Calculated properties

| compound | space group | theory | E_hull [meV per atom] | atomisation energy per atom [eV/atom] | crystal density [g/cm³] | spin-orbit-corrected formation energy per atom [eV/atom] |
|---|---|---|---|---|---|---|
| Rb2LiNp2Se6 | C2/m, #12 | r2SCAN+rVV10 | 95 | 4.12 | 5.31 | -1.461 |